Calculated properties

| Formula | Case | Functional | Remark | Work function [eV] |
|---|---|---|---|---|
| TiSSe | substitutional As on the S site in a sheet, 1 in 12 | PBE | doubtful | 5.47 |